Relaxed structures from a DFT study of an ordered monolayer of the phosphonic acid C12H27O3P (R-PO(OH)2 → RPO3H* + ½ H2, R = dodecyl) on bare Ag(111)

They can include metastable forms, forms that only their symmetry keeps from distorting, and reference structures, such as a clean host or a free molecule. Many lattices were held, and may come from another functional. Learned potentials proposed many of the starting structures, and made any amorphous part.

A slab (28 Ag, 24 C, 52 H, 6 O and 2 P atoms), relaxed in rev-vdW-DF2 with the first 14 atoms held:
112
Lattice="-10.089 -2.4964 0 0 -4.9927 0 0 0 48" pbc="T T F"
Ag -7.206 -5.825 1
Ag -4.324 -5.825 1
Ag -8.648 -3.328 1
Ag -5.765 -3.328 1
Ag -2.882 -3.328 1
Ag 0 -3.328 1
Ag -1.441 -0.832 1
Ag -8.648 -6.657 3.354
Ag -7.206 -4.161 3.354
Ag -4.324 -4.161 3.354
Ag -1.441 -4.161 3.354
Ag -5.765 -1.664 3.354
Ag -2.883 -1.664 3.354
Ag 0 -1.664 3.354
Ag -8.677 -5.001 5.732
Ag -5.79 -5.002 5.699
Ag -7.245 -2.502 5.695
Ag -4.351 -2.5 5.719
Ag -1.468 -2.512 5.725
Ag -2.9 -5.007 5.75
Ag -0.025 -0.025 5.752
Ag -7.271 -5.856 8.028
Ag -5.788 -3.291 7.985
Ag -4.333 -5.799 8.078
Ag -8.699 -3.358 8.119
Ag -0.024 -3.35 8.089
Ag -2.925 -3.325 8.054
Ag -1.456 -0.839 8.1
O -5.745 -5.588 9.909
O -7.178 -3.455 9.958
O -3.157 -2.961 10.337
O -1.343 -1.111 10.448
P -6.381 -4.486 10.784
H -1.013 -4.492 10.788
O -0.709 -3.526 10.814
P -1.878 -2.432 11.003
H -4.473 -3.406 11.116
H -7.934 -6.11 11.426
O -5.272 -3.751 11.648
H -9.051 -3.842 11.874
C -7.451 -5.29 11.989
H -3.238 -5.379 12.493
H -6.786 -5.762 12.734
C -8.512 -4.41 12.654
C -2.163 -2.258 12.777
H -4.277 -1.757 12.873
H -9.256 -5.086 13.11
C -3.307 -1.293 13.121
H -2.348 -3.263 13.201
H -1.214 -1.895 13.205
H -7.288 -2.735 13.302
H -9.743 -7.162 13.61
C -8.007 -3.452 13.734
H -4.507 -4.126 14.313
C -9.176 -2.716 14.391
H -7.445 -4.015 14.503
C -3.272 -0.894 14.597
H -2.313 -5.372 14.808
H -9.88 -3.466 14.802
H -5.384 -5.534 14.919
C -4.429 -4.98 15.015
H -8.117 -5.961 15.123
H -3.27 -1.805 15.229
H -0.52 -3.07 15.384
C -8.795 -6.744 15.513
C -10.02 -6.095 16.16
H -5.504 -2.697 16.175
H -8.216 -2.292 16.285
C -4.277 -4.461 16.445
H -0.597 -4.396 16.546
H -3.314 -3.919 16.532
H -6.374 -4.086 16.84
H -9.039 -4.317 16.917
C -5.411 -3.539 16.89
H -4.205 -5.318 17.143
H -1.443 -1.489 17.169
C -9.693 -5.126 17.296
C -0.85 -2.021 17.941
H -6.43 -6.207 18.04
H -9.102 -5.653 18.069
C -5.215 -2.987 18.302
H -1.502 -2.838 18.31
H -4.248 -2.447 18.351
H -9.987 -2.736 18.725
H -7.304 -2.598 18.71
C -6.338 -2.056 18.756
H -2.394 -4.944 18.994
H -5.127 -3.831 19.015
C -0.539 -1.066 19.094
C -1.789 -0.484 19.755
H -7.36 -4.724 19.914
H -10.025 -4.094 19.855
H -2.426 -1.313 20.122
C -6.138 -6.494 20.167
H -5.177 -5.945 20.213
H -0.852 -3.697 20.549
H -8.234 -6.121 20.554
C -7.272 -5.574 20.62
H -3.368 -3.426 20.841
C -1.484 -4.528 20.916
H -6.041 -2.343 20.881
C -2.745 -3.966 21.574
H -0.877 -5.062 21.671
H -8.345 -3.261 21.798
C -7.097 -5.035 22.04
H -3.362 -4.776 21.999
H -6.14 -4.484 22.104
H -2.503 -3.266 22.389
H -9.208 -4.67 22.457
C -8.247 -4.126 22.475
H -7.007 -5.885 22.742
H -8.1 -3.739 23.496

A slab (28 Ag, 24 C, 52 H, 6 O and 2 P atoms), relaxed in rev-vdW-DF2 with the first 14 atoms held:
112
Lattice="-10.089 -2.4964 0 0 -4.9927 0 0 0 48" pbc="T T F"
Ag -7.206 -5.825 1
Ag -4.324 -5.825 1
Ag -8.648 -3.328 1
Ag -5.765 -3.328 1
Ag -2.882 -3.328 1
Ag 0 -3.328 1
Ag -1.441 -0.832 1
Ag -8.648 -6.657 3.354
Ag -7.206 -4.161 3.354
Ag -4.324 -4.161 3.354
Ag -1.441 -4.161 3.354
Ag -5.765 -1.664 3.354
Ag -2.883 -1.664 3.354
Ag 0 -1.664 3.354
Ag -8.679 -5.007 5.732
Ag -5.792 -5.007 5.701
Ag -2.903 -5.012 5.748
Ag -7.247 -2.506 5.696
Ag -4.354 -2.504 5.718
Ag -1.47 -2.516 5.723
Ag -0.027 -0.03 5.752
Ag -7.274 -5.868 8.034
Ag -5.791 -3.302 7.984
Ag -2.925 -3.336 8.049
Ag -4.336 -5.81 8.079
Ag -8.703 -3.368 8.119
Ag -0.027 -3.36 8.088
Ag -1.46 -0.848 8.098
O -5.75 -5.549 9.909
O -7.189 -3.421 9.967
O -3.166 -2.954 10.329
O -1.351 -1.105 10.449
P -6.391 -4.454 10.789
H -1.021 -4.488 10.782
O -0.717 -3.521 10.805
P -1.888 -2.428 10.998
H -4.481 -3.386 11.122
H -7.937 -6.089 11.42
O -5.281 -3.723 11.658
H -9.067 -3.828 11.875
C -7.46 -5.269 11.988
H -3.245 -5.379 12.492
H -6.794 -5.74 12.733
C -8.525 -4.395 12.655
C -2.178 -2.263 12.772
H -4.29 -1.756 12.862
H -9.266 -5.077 13.108
C -3.32 -1.296 13.116
H -2.369 -3.27 13.188
H -1.229 -1.907 13.207
H -7.308 -2.717 13.307
H -9.765 -7.154 13.615
C -8.024 -3.439 13.736
H -4.521 -4.135 14.32
C -9.197 -2.71 14.394
H -7.461 -4.002 14.504
C -3.289 -0.906 14.595
H -2.33 -5.386 14.811
H -9.899 -3.466 14.8
H -5.402 -5.547 14.91
C -4.447 -4.994 15.015
H -8.147 -5.955 15.139
H -3.29 -1.821 15.22
H -0.55 -3.074 15.396
C -8.822 -6.744 15.522
C -10.051 -6.103 16.17
H -5.529 -2.724 16.185
H -8.244 -2.295 16.293
C -4.301 -4.487 16.45
H -0.627 -4.408 16.549
H -3.338 -3.946 16.545
H -6.399 -4.117 16.843
H -9.076 -4.328 16.942
C -5.437 -3.569 16.897
H -4.231 -5.35 17.142
H -1.482 -1.509 17.189
C -9.73 -5.142 17.313
H -6.457 -6.244 18.05
C -0.89 -2.043 17.959
H -9.139 -5.673 18.085
C -5.243 -3.023 18.312
H -1.541 -2.863 18.324
H -4.275 -2.485 18.364
H -7.332 -2.634 18.721
H -10.03 -2.762 18.752
C -6.365 -2.092 18.766
H -2.434 -4.966 19.022
H -5.157 -3.869 19.022
C -0.581 -1.093 19.116
C -1.832 -0.515 19.779
H -7.388 -4.761 19.924
H -10.068 -4.124 19.876
H -2.472 -1.345 20.136
H -5.203 -5.98 20.22
C -6.164 -1.537 20.176
H -8.259 -6.158 20.568
C -7.297 -5.61 20.63
H -0.896 -3.734 20.589
C -1.526 -4.571 20.948
H -3.41 -3.466 20.893
H -6.066 -2.378 20.89
C -2.786 -4.018 21.616
H -0.916 -5.112 21.696
H -8.375 -3.302 21.815
C -7.118 -5.071 22.05
H -3.403 -4.834 22.029
H -6.164 -4.516 22.109
H -2.543 -3.331 22.442
H -9.228 -4.716 22.476
C -8.27 -4.169 22.49
H -7.021 -5.922 22.75
H -8.121 -3.783 23.511

A slab (16 Ag, 12 C, 26 H, 3 O and 1 P atoms), relaxed in rev-vdW-DF2 with the first 8 atoms held:
58
Lattice="-5.7651 0 0 0 -4.9927 0 0 0 48" pbc="T T F"
Ag -2.882 -3.328 1
Ag 0 -3.328 1
Ag -4.324 -0.832 1
Ag -1.441 -0.832 1
Ag -4.324 -4.161 3.354
Ag -1.441 -4.161 3.354
Ag -2.883 -1.664 3.354
Ag 0 -1.664 3.354
Ag -5.762 -4.985 5.718
Ag -2.886 -4.976 5.734
Ag -4.332 -2.485 5.726
Ag -1.447 -2.467 5.726
Ag -5.758 -3.282 8.012
Ag -2.885 -3.313 8.07
Ag -4.283 -0.834 8.073
Ag -1.44 -0.822 8.084
O -0.765 -4.267 9.979
O -4.671 -1.036 10.383
H -4.53 -2.652 10.842
P -5.379 -4.757 10.874
O -4.265 -3.615 11.006
H -1.207 -1.945 11.901
H -2.322 -0.599 12.137
C -0.25 -0.085 12.532
C -1.421 -1.08 12.559
H -0.541 -4.113 12.985
H -5.163 -0.469 13.12
H -2.743 -3.378 13.404
H -3.796 -2.031 13.813
C -1.683 -1.574 13.983
C -2.859 -2.54 14.117
H -0.766 -2.072 14.36
H -1.841 -0.705 14.652
H -4.066 -4.889 15.011
H -5.12 -3.538 15.441
C -3.006 -3.079 15.54
C -4.175 -4.046 15.72
H -2.065 -3.588 15.832
H -3.117 -2.233 16.247
H -5.395 -1.392 16.603
C -4.297 -4.596 17.14
H -0.654 -0.032 17.073
C -5.477 -0.558 17.327
H -3.358 -0.128 17.407
H -4.386 -3.756 17.855
H -0.936 -2.899 18.223
H -1.938 -1.527 18.705
C -5.577 -1.121 18.744
C -0.999 -2.063 18.947
H -4.639 -1.658 18.988
H -5.643 -0.286 19.468
H -2.271 -4.39 19.845
H -3.24 -3.009 20.405
C -1.092 -2.627 20.366
C -2.293 -3.552 20.562
H -0.158 -3.172 20.601
H -1.144 -1.789 21.086
H -2.318 -3.979 21.578
